Calculated properties

ZrTiPt2Se4Te4, free-standing 2D crystal | MACE-MPA-0 (machine-learned potential) | ΔE_mix vs. isostructural 2D TiPtSe2Te2 and 2D ZrPtSe2Te2: 3.364 meV atom⁻¹